strontium yttrium scandium telluride (SrYScTe4) (P2/m), (001)-plane biaxial strain: +0.8% | HLE17 | calculated bandgap 1.18 eV
GaAl4N2As3 (R3m), (0001)-plane biaxial strain: +1.5% | PET-MAD-S 1.6 (machine-learned potential) | strain energy per atom 4.268 meV atom⁻¹ | mean in-plane normal stress in the tension-positive convention 2.557 GPa
Mg2CdZnS4 (Amm2) | AM05 | volume 22.4 Å^3/atom
In3PAs2 (Pmm2) | GFN1-xTB (tight binding) | lowest optical phonon frequency at Γ (imaginary shown as negative) 14.24 cm^-1
Al2PAs (R-3m) | PET-OMat-S (machine-learned potential) | Voigt–Reuss–Hill shear modulus 47.96 GPa | Young's modulus (Voigt–Reuss–Hill average) 122.0 GPa | elastic stiffness coefficient c11 155.3 GPa | elastic stiffness coefficient c12 58.01 GPa | elastic stiffness coefficient c13 59.25 GPa | elastic stiffness coefficient c33 141.8 GPa
Al5P2As2Sb (R3m) | DFT-PBEsol | volume 23.0 Å^3/atom
Pb3S2I2 (C2/m) | r²SCAN+SOC | directionally averaged hole effective mass (harmonic mean) 0.343 mₑ
GaB3P4 (Cm) | PET-OMAD-S (machine-learned potential) | Voigt–Reuss–Hill shear modulus 96.68 GPa | Young's modulus (Voigt–Reuss–Hill average) 233.7 GPa | Γ-point frequency of the computational cell's topmost phonon branch 734.0 cm^-1 | enthalpy of mixing ΔH_mix from the P63mc end members BP and GaP 185.4 meV atom⁻¹ | VRH Poisson's ratio 0.208 | Vickers hardness predicted by an empirical model 14.60 GPa
HfNbCN (I41md) | DFT-HSE06 | E_f -1.19 eV atom⁻¹
Ni2CuAl intermetallic (P4/mmm) | DFT-r2SCAN (remark: without LO-TO splitting) | highest Γ-point phonon frequency 331 cm^-1
MgCdZn5Te7 (R3m) | DFT-PBEsol (remark: without LO-TO splitting) | highest Γ-point phonon frequency 286 cm^-1
Pb2CdSSe2 (Imm2) | HISS (remark: doubtful) | directionally averaged hole effective mass (harmonic mean) 0.310 mₑ
MgCdZn3Te5 (R3m) | DFT-r2SCAN | volume 30.9 Å^3/atom
rubidium thallium tantalum oxide (RbTl2TaO4) (Cm) | DFT-PBEsol | E_f -1.83 eV atom⁻¹
MnTiF6 (Fm-3m), -1% uniaxial strain along [111] | PBEsol+U | magnetic moment 0.62 μ_B/atom
barium zinc aluminum silicide (BaZnAlSi2) (I-4m2) | DFT-r2SCAN | near-Fermi-level density of states (DOS, window half-width ≈ 0.2 eV) 0.372 states/eV per atom | ħω_p (directional average) 4.197 eV | Drude plasma frequency for light polarized in the basal plane 4.511 eV | c-axis Drude plasma frequency 3.487 eV | ⟨ρλ⟩ (orientational average) 18.88 10⁻¹⁶ Ω m² | ρλ perpendicular to the c-axis 17.86 10⁻¹⁶ Ω m²